Simulation summary

[GGA-PBEsol] ZnPt in P213, cubic, (001) facet, 7.3-Å-thick slab: N(E) within ~0.2 eV of E_F = 0.373 states/eV per atom
[GGA-PBE] BiSbSe3, 2D sheet: average nearest-neighbor distance = 2.851 Å, geometric thickness (center to center of the outermost atoms) = 6.969 Å, lattice parameter a = 7.153 Å, b-axis lattice constant = 12.39 Å, average distance d_avg from Se to the 3 nearest atoms = 2.913 Å
[GGA-PBEsol] Mn2Fe3 in Fmmm, orthorhombic, (010) facet, 7.8-Å-thick slab: surface energy γ = 3.08 J/m2
[MACE-MPA-0 (machine-learned potential)] Cu6In3ScGa2O12 in P-31m, trigonal: average volume per atom = 13.2 Å3/atom
[GGA-PBEsol] CrO2, film with its surfaces parallel to the (001) planes, thickness ≈ 7 Å, S substituted for the outermost O: average nearest-neighbor distance = 1.875 Å, geometric thickness (center to center of the outermost atoms) = 7.414 Å, first-neighbor distance from a substitutional site to the film's host atoms = 2.046 Å
[r²SCAN] GdCl3 in P63/m, hexagonal, (0001) facet, 6.1-Å-thick slab: largest local spin magnetic moment μ_spin = 6.768 μB
[GGA-PBE] In2PAs in P-4m2, tetragonal, neutral As vacancy (V(As)), supercell of 32 atoms (remark: doubtful): net spin magnetisation per cell = 0.500 μB, largest local spin magnetic moment μ_spin = 0.017 μB
[HSEsol] Ti2TaVO8 in P1, triclinic: magnetization M = 0.17 μ_B/atom